Ge2 S1 Se1 in Pmc21, 2D slab, 2L; SCAN (remark: doubtful); electron affinity (EA) 3.59 eV